DFT results

With r2SCAN, we obtain for AgCu₂AuSn₂ [No. 63] a lattice constant a of 5.842 Å, a lattice constant b of 12.65 Å, a lattice constant c of 5.911 Å, a density of 10.18 g/cm³, a mean distance to the nearest neighbour of 2.697 Å and a shortest distance between two atoms of 2.652 Å.

Calculations on As substituting for Se in a sheet of ZrSeTe (1 in 12) with r2SCAN yield a lattice constant a of 3.902 Å, a height between the outermost atoms of 3.359 Å, a mean distance from the doped site to its 3 nearest neighbours of 2.618 Å and a change in area per atom of -1.067 %.

With r2SCAN, we obtain for Ag₂Zn₇ [No. 162] a lattice constant a of 4.834 Å and a lattice constant c of 6.604 Å.

Calculations on Zn₃Se₂Te [No. 21] with r2SCAN yield a lattice constant a of 5.826 Å, a lattice constant b of 17.43 Å and a lattice constant c of 5.814 Å.